- trigonal BaI2 (space group P-3m1, No. 164): r2SCAN magnetic moment per atom 0.00 Bohr magnetons per atom
- tetragonal B2CoTa2 (space group P4/mbm, No. 127): PBE incompressibility 273 GPa
- monoclinic CuGeO6Te (space group C2, No. 5): r2SCAN ΔH_f -1.18 eV/atom
- rhombohedral As2BaMg2O8 (space group R-3, No. 148): r2SCAN theoretical band gap E_g 4.58 eV